DFT results

1. Li2TlMnBr6 (#2): r2SCAN formation energy -1.37 eV per atom
2. Sc4Pd2Ag (#166), (0001) surface plane, 7.4 Å thick film: MGGAC work function 2.81 eV
3. Cd2ZnS2Te (Imm2), (010) surface, 6.3 Å film: PET-MAD-S 1.6 (machine-learned potential) surface energy 0.44 J/m²
4. MnCoGe (#194), vanadium substituting for Ge, sublattice concentration 1/12: PBEsol (remark: doubtful) substitution energy 0.81 eV
5. Sr2Zn5Sn3 (#35): r2SCAN density of states within about 0.4 eV of the Fermi level 0.256 states/eV per atom
6. NbPtSi (#62): HISS theoretical band gap 0.00 eV
7. CrGeO4 (#109), (110) surface plane, 4.4 Å thick film: r²SCAN+rVV10 ionization energy 7.12 eV
8. Zr2NiCu (#11), (001) surface plane, 5.9 Å thick film: HSE06 (remark: doubtful: it includes the strain energy of another functional's geometry) surface energy 2.11 J/m²
9. CaLa2Ag6 (#191), neutral native Ag interstitial, 27-atom host supercell: HSE06 density of states within about 0.4 eV of the Fermi level 0.546 states/eV per atom
10. Pd3AgZn (C2/m), (001) surface, 14.1 Å film: HSE06 work function 4.34 eV
11. NbW2Pt2Si6 (Cm): LDA theoretical band gap 0.00 eV
12. LaRuFeP2 (#119), (100) surface plane, 5.9 Å thick film: r2SCAN density of states within about 0.2 eV of the Fermi level 0.812 states/eV per atom
13. MnAl (#123): PBEsol+SOC magnetic moment 1.13 μB per atom
14. Ag4Cu3Al (#160), (11-20) surface plane, 4.2 Å thick film: r2SCAN density of states within about 0.2 eV of the Fermi level 0.413 states/eV per atom
15. MgHg2Se3 (#44), (100) surface plane, 6.5 Å thick film: r2SCAN ionization energy 5.78 eV
16. GaAl2N2As (#1), neutral N vacancy defect (next to 3 Al and 1 Ga), 24-atom host supercell: HSE06 density of states within about 0.4 eV of the Fermi level 0.097 states/eV per atom
17. SrCa7 (#225), Ba substituting for Sr, sublattice concentration 1/4: PBEsol density of states within about 0.4 eV of the Fermi level 1.244 states/eV per atom
18. TiMn2Ga5 (#139), (100) surface plane, 7.6 Å thick film: vdW-DF-C09 theoretical band gap 0.00 eV
19. NbRu2Al (#225), Ca substituting for Nb, sublattice concentration 1/8: PET-OMAD-S (machine-learned potential) substitution energy 2.07 eV
20. Sc3Ru2In3 (P31m), neutral Sc-on-In antisite, 24-atom cell, from the pure elements: r2SCAN formation energy -0.08 eV
21. Hf2Ru (#123): r²SCAN+SOC (remark: doubtful: it includes the strain energy of another functional's geometry) formation energy -0.54 eV per atom
22. Mn2FeCo (#25): OFR2 density of states within about 0.4 eV of the Fermi level 1.208 states/eV per atom
23. MgCoCuO3 (#31): LDA (remark: doubtful) magnetic moment 0.35 μB per atom
24. Au6GeBi2 (#147), Mg substituting for Bi, sublattice concentration 1/6: WC density of states within about 0.4 eV of the Fermi level 0.326 states/eV per atom
25. RaHfS3 (#6), neutral S vacancy defect (site 1 of 2), 30-atom host supercell: HSE06 theoretical widest gap near the Fermi level 1.595 eV, theoretical gap between filled and empty levels 0.000 eV
26. HfWRuC (#187), neutral interstitial H atom, 32-atom supercell, elemental reference states: HSE06 (remark: doubtful: it includes the strain energy of another functional's geometry) formation energy -0.60 eV
27. Ti5Si (#155), (10-10) surface plane, 5.7 Å thick film: BEEF-vdW work function 3.54 eV
28. Ir3Rh (#123), neutral Ir vacancy defect (next to 8 Ir and 4 Rh), 32-atom host supercell: r²SCAN+SOC density of states within about 0.4 eV of the Fermi level 1.002 states/eV per atom
29. Na6CdGe2 (#12), neutral Na antisite on the Cd site, 36-atom supercell, elemental reference states: PBEsol formation energy 0.68 eV
30. Pd3Cu5 (#65): PBEsol volume 12.7 Å³ per atom
31. Pb2SiO4 (#62): WC theoretical band gap 3.09 eV
32. TiWNi2Si2 (#11), (010) surface plane, 5.4 Å thick film: LDA (remark: doubtful: it includes the strain energy of another functional's geometry) surface energy 3.04 J/m²